| Compound | System | Method | Remark | Result |
|---|---|---|---|---|
| bare molybdenum(110) | reaction [C5H7O2]* + Ru(tmm)(CO)3 → [C5H7O2]Ru(tmm)(CO)2* + CO (Ru(tmm)(CO)3 = tricarbonyl(trimethylenemethane)ruthenium) at a full inhibitor layer of acetylacetone (enol) (bound by Hacac → C5H7O2* + ½ H2; 3.3 per nm²), less one molecule per cell,, 1.54 nm² cell | r2SCAN+rVV10 | not checked against measurements | ΔE_rxn (separated reactants → adsorbed products) -0.39 eV; net reaction energy with reactants and products at infinite separation -0.25 eV |
| free pair of neutral zinc and tungsten atoms | lowest electronic state found, relative to the separate atoms | scalar-relativistic CCSD(T) | not checked against measurements | pair interaction energy at an interatomic distance of 0.35 Å 7797.7 eV; pair interaction energy at an interatomic distance of 0.8 Å 434.1 eV; pair interaction energy at an interatomic distance of 0.9 Å 259.5 eV |
| MoOCl4 adsorbate on a tetragonal MoSi2(112) slab with Si termination and a pre-existing Si adlayer of 16.9 atoms/nm² | 1.24 nm² cell | r2SCAN+rVV10//rev-vdW-DF2 | the same calculation in rev-vdW-DF2 missed its lab check on clean surfaces; the surface itself rearranges; the layer rearranges into a lower form than its reference; it may split as it lands; the layer has a lower arrangement that the search missed | change in adsorbate binding energy from the clean surface (positive = weakened, negative = strengthened) 0.17 eV |
| gas-phase reaction SiMe3(O2CH) → SiHMe3 + CO2 | - | transition-state theory on ωB97M(2)//PBE0-D3(BJ) | not checked against measurements | base-10 logarithm of the high-pressure limiting rate constant (in s⁻¹) at 200 °C -13.4; base-10 logarithm of the high-pressure limiting rate constant (in s⁻¹) at 300 °C -8.8; base-10 logarithm of the high-pressure limiting rate constant (in s⁻¹) at 400 °C -5.5 |
| bare Cu(111) versus amorphous Si3N4 with 4.3 NH2 and 4.3 NH per nm² | initial uptake of tetrakis(tert-butoxo)hafnium with no inhibitor, precursor at 10 Pa | transition-state theory on r2SCAN+rVV10 (no better than guessing on published processes) | this method missed its lab check on sticking probabilities; first steps on ideal surfaces, not a film's selectivity; one patch of a glass that a learned potential made; the limits are for a further step that takes 1 s or no time; the slab has a lower form; this approach missed its lab check on selectivity | lower estimate of log10 of the relative uptake rate, Cu(111) vs. Si3N4, at T = 350 °C -1.1; upper limit of the log10 uptake-rate ratio Cu(111)/Si3N4 at 350 °C 2.6 |
| Al substituting for Cu at the coincidence interface of Al-terminated θ-CuAl2(001) with Ti(0001) | one antisite atom per 1.08 nm², matched at 3:15 surface cells, rotated by 15°, Ti strained by 0.1% and -3.6% | DFT (r2SCAN) | not checked against measurements; an idealized interface, with no sites tried inside the Ti; the partner has distorted; the host has moments that may be an artifact; the interface was relaxed in a higher electronic state; the antisite atom relaxes over 1 Å off that site | E_seg at the most stable segregation site, relative to a substitutional site in bulk CuAl2 (negative if bound) -0.65 eV |
| zinc-blende BP | Sb_P defect, neutral, 1e20 defects/cm³, 300 K, relaxation-time approximation | PBEsol (partly with r2SCAN force constants) + T-matrix and Boltzmann transport | the same calculation in r2SCAN missed its lab check | phonon frequency f_50 at 50% of the accumulated κph 5.9 THz; phonon MFP at 50% thermal conductivity accumulation 100 nm |
| freestanding (110)-oriented HfO2 thin film 3 cation layers thick, cut from the ferroelectric orthorhombic Pca2_1 phase | polar axis c, bare | HSE06 on r2SCAN+rVV10 geometries | not checked against measurements; it may have no barrier to the lower form; only metastable; the k-mesh can miss a band edge | energy from the valence band maximum to the vacuum level (average of both surfaces) 5.81 eV; electron affinity averaged over both surfaces 1.73 eV; calculated band gap Eg (counting any surface states) 4.1 eV |